Relaxed structures from a DFT study of these cases:
- bis(cyclopentadienyl)dihydridomolybdenum adsorbed on a full inhibitor layer of acetic acid (bound by AcOH + OH* → C2H3O2* + H2O; 3.4 per nm²) on amorphous SiO2 with 4.1 OH per nm²
- the reaction O-H* + MoCp2H2 → O-MoH(C5H5)2* + H2 (MoCp2H2 = bis(cyclopentadienyl)dihydridomolybdenum) at a full inhibitor layer of acetic acid (bound by AcOH + OH* → C2H3O2* + H2O; 3.4 per nm²) on amorphous SiO2 with 4.1 OH per nm²
- the reaction [C2H3O2]* + MoCp2H2 → H* + [C2H3O2]MoH(C5H5)2 (MoCp2H2 = bis(cyclopentadienyl)dihydridomolybdenum) at a full inhibitor layer of acetic acid (bound by AcOH + OH* → C2H3O2* + H2O; 3.4 per nm²) on amorphous SiO2 with 4.1 OH per nm²
- bis(cyclopentadienyl)dihydridomolybdenum adsorbed on a full inhibitor layer of acetic acid (bound by AcOH + OH* → C2H3O2* + H2O; 3.4 per nm²), less one molecule per cell, on amorphous SiO2 with 4.1 OH per nm²
- the reaction O-H* + MoCp2H2 → O-MoH(C5H5)2* + H2 (MoCp2H2 = bis(cyclopentadienyl)dihydridomolybdenum) at a full inhibitor layer of acetic acid (bound by AcOH + OH* → C2H3O2* + H2O; 3.4 per nm²), less one molecule per cell, on amorphous SiO2 with 4.1 OH per nm²
- the reaction [C2H3O2]* + MoCp2H2 → H* + [C2H3O2]MoH(C5H5)2 (MoCp2H2 = bis(cyclopentadienyl)dihydridomolybdenum) at a full inhibitor layer of acetic acid (bound by AcOH + OH* → C2H3O2* + H2O; 3.4 per nm²), less one molecule per cell, on amorphous SiO2 with 4.1 OH per nm²

They can include metastable forms and reference structures, such as a clean host or a free molecule. Learned potentials proposed many of the starting structures, and made any amorphous part.

A slab (C18H32MoO64Si29), relaxed in r2SCAN+rVV10 with the first 34 atoms held:
144
Lattice="12.0481 0 0 -0.1842 12.0409 0 0 0 30" pbc="T T F"
H 6.495 8.504 6
H 1.397 2.37 6.221
H 5.891 4.253 6.189
H 11.44 11.547 6.235
O 0.269 11.591 6.618
O 0.771 2.226 6.933
O 8.161 3.645 7.092
H 10.633 4.226 7.212
Si 6.606 3.958 7.436
Si 6.571 8.685 7.449
Si 0.771 0.764 7.654
O 7.192 10.182 7.744
H 2.94 4.14 7.884
Si 9.444 3.98 8.027
O 5.941 2.668 8.148
O 7.549 7.546 8.092
O 5.076 8.57 8.086
O 2.237 0.405 8.21
O 6.488 5.182 8.481
O 9.145 0.083 8.704
O 11.695 0.874 8.784
O 9.067 5.368 8.81
O 3.884 10.753 8.875
O 9.703 2.679 8.951
Si 7.654 6.183 8.968
Si 7.948 10.878 9.001
Si 3.326 0.06 9.346
Si 10.2 1.178 9.301
Si 4.285 9.267 9.312
O 8.806 9.659 9.647
O 2.968 8.441 9.835
O 6.863 11.426 10.101
O 5.329 9.28 10.562
O 2.308 11.819 10.685
Si 3.059 4.304 9.325
O 3.123 5.901 9.446
Si 5.366 2.494 9.641
O 4.467 1.155 9.656
O 4.405 3.727 10.006
O 1.834 3.627 10.141
O 7.33 6.447 10.524
O 6.619 2.559 10.645
Si 2.877 7.015 10.557
O 10.379 1.137 10.905
O 1.409 6.71 11.192
Si 9.143 9.49 11.242
O 11.764 3.332 11.519
O 4.108 7.071 11.619
O 10.587 10.091 11.598
O 9.049 3.219 11.729
Si 1.334 3.336 11.653
Si 7.093 11.537 11.713
O 9.015 7.966 11.752
Si 7.616 2.45 11.898
Si 10.472 2.434 11.884
Si 5.004 8.402 11.942
O 8.021 0.884 12.042
Si 7.701 7.032 11.976
Si 1.971 0.295 12.12
O 8.068 10.326 12.103
O 1.965 1.931 12.202
O 0.271 11.87 12.355
O 6.429 7.899 12.533
O 1.775 4.579 12.639
Si 1.203 6.113 12.689
O 5.828 11.474 12.724
Si 11.311 10.743 12.886
O 8.085 5.869 13.02
O 4.111 9.285 12.966
O 6.884 2.881 13.249
O 2.683 11.587 13.242
O 11.747 5.985 13.32
O 10.735 1.983 13.404
O 0.076 9.507 13.549
O 1.848 7.327 13.568
O 10.284 11.467 13.941
Si 3.377 10.317 13.982
H 4.711 2.961 14.336
O 5.479 5.51 14.433
Si 1.064 8.517 14.359
Si 5.89 11.622 14.369
Si 10.211 0.945 14.518
Si 8.391 5.431 14.546
O 6.321 1.06 14.846
Si 7.403 2.427 14.755
O 8.484 3.871 14.848
O 7.113 10.573 14.818
O 8.713 1.38 14.939
Si 11.358 6.285 14.871
O 2.274 9.485 14.878
O 4.508 10.969 14.937
O 9.763 6.216 15.03
C 5.965 6.262 15.236
C 4.274 2.959 15.328
O 0.018 7.689 15.344
H 3.582 3.796 15.41
H 3.728 2.026 15.483
O 7.294 6.24 15.532
H 5.462 8.291 15.523
H 9.447 9.704 15.476
O 2.011 5.494 15.788
H 8.304 8.42 15.835
O 11.136 1.036 15.869
O 11.859 5.056 15.892
H 4.156 7.147 15.909
C 5.226 7.326 15.982
O 6.59 3.096 16.104
C 7.519 10.376 16.082
C 1.111 4.798 16.185
C 8.653 9.403 16.16
H 11.022 1.873 16.332
H 1.158 2.697 16.354
C 5.286 3.098 16.426
C 1.284 3.564 17.01
H 5.548 7.381 17.022
O 7.005 10.922 17.033
H 8.651 0.906 17.193
H 9.023 3.4 17.174
H 9.025 9.341 17.18
H 9.389 5.85 17.257
H 8.071 3.436 17.438
H 2.285 3.534 17.436
O 4.971 3.274 17.589
H 0.517 3.502 17.783
C 8.65 1.175 18.237
H 6.913 5.43 18.245
C 9.154 5.58 18.276
H 10.563 3.261 18.429
H 6.508 1.736 18.572
H 10.772 0.878 18.824
C 7.837 5.355 18.797
Mo 8.97 3.378 18.911
C 7.508 1.621 18.966
C 9.772 1.172 19.1
H 11.16 5.508 19.238
C 10.091 5.402 19.326
C 7.986 5.017 20.166
C 7.943 1.896 20.29
C 9.348 1.635 20.371
C 9.378 5.038 20.49
H 7.182 4.781 20.844
H 7.32 2.24 21.1
H 9.972 1.747 21.244
H 9.81 4.817 21.454
